## SiOCH, modeled as methylated amorphous SiO2 with 2.8 Si-CH3 and 1.4 OH per nm², reaction O-H* + Ru(tmm)(CO)3 → O-Ru(CO)3(tmm·H)* (Ru(tmm)(CO)3 = tricarbonyl(trimethylenemethane)ruthenium) at a full inhibitor layer of methanesulfonic acid (bound by MeSO3H + OH* → CH3SO3* + H2O; 0.7 per nm²), 1.45 nm² cell
HSE06-D3(BJ)//r²SCAN+rVV10 results
remark: not checked against measurements; one patch of a glass that a learned potential made; the slab may have a lower form
transition-state energy referenced to the reactants at infinite separation: 2.06 eV
barrier height measured from the adsorbed state: 2.63 eV
ΔETS, inhibited minus uninhibited surface, each at its best site: 1.62 eV
adsorbed-product state energy with respect to the isolated reactants: 1.00 eV

## bare Ru(0001), reaction Ru(PhEt)(Et-chd) → Ru(PhEt)* + Et-chd* (Ru(PhEt)(Et-chd) = (1-ethyl-1,4-cyclohexadiene)(ethylbenzene)ruthenium) at a full inhibitor layer of 3-hexyne (bound by hexyne → C6H9* + ½ H2; 3.2 per nm²), less one molecule per cell,, 1.57 nm² cell
optB88-vdW//r²SCAN+rVV10 results
remark: not checked against measurements; from a constrained structure, not a true saddle
transition-state energy referenced to the reactants at infinite separation: 4.04 eV
barrier height measured from the adsorbed state: 4.89 eV
ΔETS, inhibited minus uninhibited surface, each at its best site: 5.85 eV